Simulation summary

Q: What does RPA@PBEsol give for Mn₅Fe [P6̄m2] (remark: doubtful: it includes the strain energy of another functional's geometry)?
A: The enthalpy of mixing ΔH_mix with respect to pure P6/mmm iron and P6/mmm manganese is -4.324 meV atom⁻¹.